First-principles data

* Ta<sub>3</sub>S<sub>2</sub> (I4/mmm): Ziman's formula (on r²SCAN's electron-phonon coupling, with PBEsol's spin-orbit correction) rise of the phonon-limited resistivity with temperature at 300 K in r2SCAN, with any correction for spin-orbit coupling 0.360 % per K
* Sr<sub>3</sub>Ga<sub>2</sub>O<sub>6</sub> (I4/mmm): DFT-r2SCAN density 5.52 g/cm³, energy above competing phases 15 meV/atom, cohesive energy 5.18 eV/atom